Calculated properties

LC-ωPBE-D3(BJ)/SMD//B3LYP-D4 predicts that scission of the Si-O bond of Si(CH<sub>2</sub>Cl)(CH<sub>3</sub>)<sub>2</sub>-OSiH<sub>3</sub> by water in aqueous medium, with Si(CH<sub>2</sub>Cl)(CH<sub>3</sub>)<sub>2</sub>-OSiH<sub>3</sub> a cluster model of a silylated oxide or low-k film (in neat water with 3 additional explicit waters, associative route) (remark: this method missed its lab check) has a Gibbs energy of the reactant complex relative to the separated reactants (25 °C) of 22.7 kJ/mol, a Gibbs energy of the first transition state relative to the separated reactants (Si-O forms, 25 °C) of 130.5 kJ/mol, a Gibbs energy of the first intermediate relative to the separated reactants (adduct, 25 °C) of 127.3 kJ/mol, a Gibbs energy of the second intermediate relative to the separated reactants (adduct, 25 °C) of 137.0 kJ/mol, a Gibbs energy of the third transition state relative to the separated reactants (Si-O breaks and 2 H transfers, 25 °C) of 136.5 kJ/mol and a Gibbs energy of the product complex relative to the separated reactants (25 °C) of 32.5 kJ/mol. rev-vdW-DF2//r2SCAN+rVV10 predicts that the removal of one surface atom as SiF4(g) on α-quartz SiO<sub>2</sub>(0001) with 9.7 F per nm², after adsorption of 5.6 HF per nm² (periodic surface cell, 1.44 nm² in area) (remark: not checked against measurements; a rebuilt layer, which a real surface needn't reach; an upper bound) has a removal energy (at the easiest site found, with any ligands taken from the surface) of 0.60 eV. B3LYP-D4/C-PCM with no outer waters predicts that the aqueous [TiF(OH)<sub>3</sub>(H<sub>2</sub>O)<sub>2</sub>]⁻ ion (distorted octahedral, S = 1/2) has a bond length from Ti to F of 1.931 Å, a shortest bond length from Ti to hydroxide of 1.965 Å, a longest bond length from Ti to hydroxide of 1.983 Å and a bond length from Ti to water of 2.375 Å. PBEsol ΔSCF on r2SCAN+rVV10 geometries predicts that a surface Cu atom (bonded to 8 Cu, and to N of the adsorbate; 0.1 Å above the adsorbate-free surface's top heavy atom) beside intact adsorbed aniline on bare Cu(100) (coverage 0.99 per nm²) (remark: its lab check passed, but had no case like this) has a core-level Cu 2p3/2 binding energy (from the Fermi level, calibrated to one measured line) of 932.50 eV and a core-level Cu 2p3/2 binding-energy shift (relative to the substrate's own line) of -0.31 eV. r2SCAN+rVV10 predicts that monoclinic (P21/c) Hf0.5Zr0.5O2 with Mg on 6.25% of the cation sites and compensating vacancies on 3.12% of the O sites (clamped to the polar phase's (111) plane at -2% biaxial strain, in its own lowest orientation, one quasi-random Hf15Zr15Mg2O62 cell) (remark: the monoclinic phase is strongly distorted) has a mean Born effective charge of Mg of 2.26 e, a mean Born effective charge of Hf of 5.12 e, a mean Born effective charge of Zr of 5.22 e and a mean Born effective charge of O of -2.58 e. HSE06 predicts that the point defect Sr<sub>Al</sub> in ordered AlSb<sub>0.75</sub>As<sub>0.25</sub> (P-43m) (atomically ordered alloy) has a distance from the Sr atom to its nearest neighbour, As (charge 0) of 2.87 Å, a displacement of the Sr atom from the lattice site (charge 0) of 0.82 Å, a distance from the Sr atom to its nearest neighbour, As (charge -1) of 2.91 Å and a displacement of the Sr atom from the lattice site (charge -1) of 0.67 Å. HSE06-D3(BJ) on r2SCAN+rVV10 geometries predicts that the AbBcBbA BcCaCcB to AbBcBbA CaAbAaC sliding transition of a parallel MoSi<sub>2</sub>N<sub>4</sub> bilayer (ε<sub>biaxial</sub> = -4%, registry given bottom first, anions in caps) (remark: not checked against measurements) has a change in the electrostatic potential step (vacuum above minus below) of -157.0 mV and a switchable 2D polarization (half the magnitude of the change in the vertical dipole per area) of 0.695 pC/m. HSE06 ΔSCF on r2SCAN+rVV10 geometries predicts that an F atom (bonded to W; one of 6 alike) of intact adsorbed WF6 on amorphous Si3N4 with 4.3 F and 4.3 NH per nm² (coverage 0.86 per nm²) (remark: its lab check passed, but had no case like this; one small patch, and a learned potential made the glass; the surface is metastable, as it has a lower form; at best metastable, as a reacted form is lower; less sure, as electrons probably drifted into a level that the hole pulls down) has a core-level F 1s binding energy (from the vacuum level of the adsorbate-free surface, calibrated to one measured line) of 690.47 eV. HSE06 gives Be<sub>Al</sub>-Mg<sub>Al</sub> in w-aluminum nitride (energetically preferred configuration in each charge state) (remark: its two charges lie on unlike sites or axes; not checked against measurements) a transition level above valence band (0/-1) of 0.74 eV, a pressure coefficient of the transition level's height above the valence band (0/-1) of -18 meV/GPa and a pressure coefficient of the transition level's depth below the conduction band (0/-1) of 62 meV/GPa. PBEsol on HSE06 geometries predicts that La<sub>Al</sub>-Zn<sub>Al</sub> in corundum (alumina) (charge 0, spin 1/2, about C1 symmetry, nucleus: Al with 6 O at 1.85 to 1.98 Å, 1.85 Å from the atom with the most spin) (remark: the isotropic part lacks core polarization) has an isotropic ²⁷Al hyperfine coupling a of -11.8 MHz and an axial ²⁷Al hyperfine coupling b (A∥ = a + 2b) of 0.65 MHz. HISS predicts that nitrogen on the oxygen site near the interface of a-HfO<sub>2</sub> on a-InGa<sub>3</sub>Zn<sub>2</sub>O<sub>8</sub> (interface 1, depth 0.6 Å into a-InGa<sub>3</sub>Zn<sub>2</sub>O<sub>8</sub>, CN(Ga) = 1, CN(Hf) = 1, CN(Zn) = 1) (remark: one site in one model; a metastable level in HSE06; the glass itself may hold the carrier; includes a wider rearrangement of the stack; not converged with the cell's size; the same calculation in HSE06 missed its lab check) has a transition level above valence band of amorphous InGa3Zn2O8 (+1/0) of 3.47 eV. PBEsol gives a hydrogen adatom on molybdenum (100) (remark: the same calculation in r2SCAN+rVV10 missed its lab check on barriers; the search for paths was incomplete; a saddle lies slightly off the traced path) a hopping diffusion barrier in the easiest direction of 0.192 eV and a hopping diffusion barrier in the second easiest direction of 0.204 eV. r²SCAN gives an O atom (bonded to 3 In and 1 Zn; 2.90 Å from the defect) at an O vacancy holding one H (charge -1; as H on metal; the missing O was bonded to 3 In and 1 Zn; nearest metals In at 1.8 Å, In at 2.3 Å, Zn at 2.7 Å, In at 3.7 Å and In at 3.8 Å) in a-InZnO (In:Zn = 2:1) (remark: such values missed their lab check; a learned potential made the glass; it may ionize in a larger cell; metals trap two of the electrons, and in HSE06 such forms are almost never as stable as charge +1; the sign means little, as η is near 1) a quadrupole coupling C_Q of ¹⁷O of 1.38 MHz and a field-gradient asymmetry η of 0.91. r²SCAN gives an O atom (bonded to 3 In and 1 Ga; 2.76 Å from the defect) at interstitial H (charge -1; as a hydroxyl; nearest metals Zn at 2.4 Å, Ga at 2.4 Å, Ga at 2.5 Å, Ga at 2.7 Å and In at 2.9 Å) in amorphous indium gallium zinc oxide with an atomic ratio of In:Ga:Zn = 3:2:1 (remark: such values missed their lab check; a learned potential made the glass; metals trap two of the electrons, and in HSE06 such forms are almost never as stable as charge +1; includes a lasting rearrangement of the glass) a quadrupole coupling C_Q of ¹⁷O of 2.38 MHz and a field-gradient asymmetry η of 0.78. HISS predicts that interstitial H near the interface of amorphous Al2O3 on SnO(001) (d = 0.0 Å from interface 1 into SnO, 1 O bond(s) for q = +1, 1 Sn bond(s) for q = -1) (remark: one site in one model; one charge is only metastable; includes a wider rearrangement of the stack; the same calculation in HSE06 missed its lab check) has a transition level above valence band of SnO (+1/-1) of 0.42 eV. RPBE on r2SCAN geometries gives the recoil ejection of HfBr from the surface of (-111) surface of monoclinic HfO<sub>2</sub>, originally clean, then Br-substituted (O replaced by 2 Br, 3.1 per nm²) (HfBr (bridging ligands included) kicked normal to and out of the surface, 4 Hf-O, 1 Hf-Br and 1 Br-Hf bonds to the surface, Hf lying 2.50 Å below the top atom, 1.31 nm² lateral cell, 0 K) (remark: not checked against measurements) a frozen-atom removal energy (to take neutral HfBr far away with every atom frozen) of 16.61 eV. RPBE on rescaled rev-vdW-DF2 geometries predicts that H in place of one Ru atom in the top plane of the Ru(10-11) surface (H sits at the side of the vacancy, whose formation is included) (remark: the same calculation in rev-vdW-DF2 missed its lab check on pure metals) has a substitution energy (H taken from gaseous ½ H2, Ru returned to solid Ru) of 0.52 eV and a segregation energy (from the like site 4.4 Å deep, negative if this site is favored) of -1.97 eV. r2SCAN on r2SCAN+rVV10 geometries gives a surface Sn atom (bonded to 5 O, and to O of the adsorbate; 2.0 Å below the adsorbate-free surface's top heavy atom) beside the adsorbed product of the step OH* + CF3COOH → O2CCF3* + H2O on rutile SnO<sub>2</sub>(110) hydroxylated to 4.7 terminal OH and 4.7 bridging OH per nm² (coverage 0.78 × 10¹⁴ cm⁻²) (remark: the product may have lower forms) a Bader charge of Sn (ground state) of 2.58 e and a Bader charge of Sn (with the core hole, counting its charge) of 2.90 e. r2SCAN+rVV10 in VASP gives the In_4 cluster on a 1T-PtSe<sub>2</sub> monolayer (prior to any reaction with the substrate) (remark: this method missed its lab check) an energy of the heaped or upright form less the flat-lying form of 0.60 eV. r2SCAN+rVV10 gives Ti on Mo's site in free-standing monolayer MoS2 (2H) under 2% biaxial compression a most stable charge with Fermi level in mid gap of -1 e. r2SCAN+rVV10 predicts that a top Ni atom (originally bonded to 5 O) carrying 2 Cl and 1 PMe3 (the surface has 2 H on its O atoms) on bare NiO(100) surface (periodic surface cell, 1.38 nm² in area) has a Bader charge of the Ni atom of 0.99 e, a total Bader charge of the ligands of -1.06 e, an outward displacement of the Ni atom of 1.35 Å, a length of the Ni atom's shortest bond to the surface of 2.04 Å and a number of the Ni atom's remaining bonds to the surface of 2. r2SCAN+rVV10 gives the reaction Y(CF3COO)3* + 3 H* (on O) → Y vacancy holding 3 H + Y(CF3COO)3(g) at a top Y atom (originally bonded to 5 O) on bare bixbyite Y2O3(111) (1.94 nm² cell) (remark: not checked against measurements; a state may be metastable) a desorption energy of the etch product of 6.64 eV. r²SCAN gives a Zn atom (bonded to 4 O at 1.92 to 2.06 Å) in a-InZnO (In:Zn = 1:5) (pristine structure from quench run 5) (remark: such values missed their lab check; a learned potential made the glass) a quadrupole coupling C_Q of ⁶⁷Zn of -17.6 MHz and a field-gradient asymmetry η of 0.40. HSE06 gives Al<sub>C</sub>-Vac<sub>C</sub> in cubic diamond (carbon) (total magnetic moment 1 μB for q = 0 and 2 μB for q = -1) (remark: such values missed their lab check) a relaxation energy (charge 0, from the geometry of charge -1) of 0.13 eV, a Huang Rhys factor (charge 0, from the geometry of charge -1) of 1.8, an effective phonon energy (charge 0, along the 0/-1 configuration coordinate) of 71 meV, a relaxation energy (charge -1, from the geometry of charge 0) of 0.13 eV, a Huang Rhys factor (charge -1, from the geometry of charge 0) of 1.9 and an effective phonon energy (charge -1, along the 0/-1 configuration coordinate) of 68 meV.